Computed values

tetragonal Zn2CdS3 (space group I-4m2) ((001) biaxial strain, ε = +3%) was studied in r²SCAN, where its strain normal to the (001) plane equals -3.872 %.
orthorhombic AlY2Si2 (space group Immm) ((001) biaxial strain, ε = +0.5%) was studied in HISS, where its lowest optical phonon at the zone centre (negative if imaginary) equals 150.2 cm⁻¹.
monoclinic Y4Se3STe2 (space group C2) was studied in GGA-PBEsol, where its bulk modulus equals 43 GPa.
Within rSCAN, cubic ZnPtNbLi (space group F-43m) is found to have a volume of 14.5 Å³ per atom.
tetragonal AlLiS2 (space group I-42d) was studied in GGA-PBEsol, where its volume equals 19.6 Å³ per atom.
Within PET-MAD-S 1.6 (machine-learned potential), tetragonal AgRbSe (space group P4/nmm) is found to have an elastic constant C44 of 11.11 GPa, a Poisson's ratio (Hill average) of 0.296, a longitudinal speed of sound in a polycrystal of 2.894 km/s, a transverse speed of sound in a polycrystal of 1.559 km/s and an elastic Debye temperature of 170.1 K.
ZrRh2Li (space group P4/mmm) (+3.6% shear strain between [110] and [001]) was studied in SOGGA11, where its lowest optical phonon at the zone centre (negative if imaginary) equals 108.8 cm⁻¹.
orthorhombic BiAuNaRb (space group Ama2) was studied in r²SCAN+D4, where its volume equals 33.4 Å³ per atom.